Calculated properties

We ran DFT-r2SCAN on the N_O–V_O pair in baddeleyite-type HfO2 (at O sites with 3 Hf neighbors (average 2.08 Å) and 3 Hf neighbors (average 2.08 Å), spin moment 0 μB in the +3 charge state and 1 μB in the +2 charge state, with the +2 charge state in a metastable structure) (remark: one charge is never the lowest (negative U)) and found that its mass-weighted displacement ΔQ between charge states +3 and +2 is 3.57 amu^½ Å and its largest atomic displacement between the +3 and +2 charge states is 0.21 Å.
We ran B3LYP-D4/C-PCM on the transition state in the aqueous cleavage of the Ge-H bond of GeH3-H by F⁻ with NH4⁺ (3 further explicit waters, etchant at 1 mol/L, its parts already together, direct path with no adduct; at this point: Ge-F forms, Ge-H breaks and H transfer) and found that its length of the Ge–H bond to the leaving group is 1.965 Å, its imag. freq. (abs. value) is 704 cm-1, its length of the partially formed Ge-F bond is 1.937 Å and its angle between the incoming and leaving groups at the reaction center is 178 degrees.
We ran DD-PBE0 on HSE06 geometries on the Ge_Ga–Mn_Ga pair in GaN (charge +1, spin 2, about C1 symmetry, nucleus: Ga with 4 N at 1.93 to 1.95 Å, 3.21 Å from the atom with the most spin) (remark: the isotropic part lacks core polarization) and found that its A_iso(⁶⁹Ga) is 15.8 MHz and its anisotropic part (A∥ − a_iso)/2 of the ⁶⁹Ga hyperfine interaction is 1.07 MHz.
When an O atom (bonded to 4 In; 3.87 Å from the defect) at an O vacancy holding one H (charge +1; as H on metal; the missing O was bonded to 2 In and 2 Zn; nearest metals Zn at 1.9 Å, In at 2.2 Å, In at 2.3 Å, Zn at 2.7 Å and In at 3.8 Å) in non-crystalline In-Zn oxide of metal composition In:Zn = 5:1 is calculated with DFT-r2SCAN (remark: such values missed their lab check; a learned potential made the glass), the C_Q(¹⁷O) is 2.40 MHz and the quadrupolar asymmetry is 0.40.